According to transition-state theory on optB88-vdW//r²SCAN+rVV10, TiBr4 adsorbed on a full inhibitor layer of (dimethylamino)trimethylsilane (bound by SiMe3(NMe2) → SiC5H14N* + ½ H2; 1.9 per nm²) on clean Ru(0001) (at a gas pressure of 10 Pa, in a 1.57 nm² simulation cell) (remark: not checked against measurements; it binds more strongly between the inhibitors; the adsorbed precursor is ionized, so this holds only at about one per cell; with estimated vibrations) has a log10 of the equilibrium fractional coverage by the intact molecule, ignoring reactions (400 °C) of -7.2.